DFT results

rVV10 predicts that a sheet of CdSn7O8 (Pmm2) (2 layers) has a cleavage energy of 0.58 J/m^2. PET-OMat-S+D3(BJ) (machine-learned potential) gives a free-standing 2D crystal of Sn3GeS4Se4 (No. 6) (2-layer slab) a cleavage energy of 0.35 J/m^2. HSE06+D3 predicts that a free-standing 2D crystal of HfS2 (No. 166) (4-layer slab) has a cleavage energy of 0.26 J/m^2. HSE06+D3 predicts that a free-standing 2D crystal of AsSeCl (No. 12) (2-layer slab) has a cleavage energy of 0.20 J/m^2. r2SCAN+rVV10 predicts that a free-standing 2D crystal of Pb3CdSSe3 (No. 44) (2-layer slab) has a cleavage energy of 0.47 J/m^2. rVV10 predicts that a free-standing 2D crystal of HfPt4S2Se8 (No. 8) (2-layer slab) has a cleavage energy of 0.43 J/m^2. rVV10 predicts that a free-standing 2D crystal of ordered WSe0.5Te1.5 (No. 10) (1 layer thick) has a cleavage energy of 0.46 J/m^2. r2SCAN+D3(BJ) gives a free-standing 2D crystal of ZrPt2S2Se4 (No. 8) (2-layer slab) a cleavage energy of 0.42 J/m^2.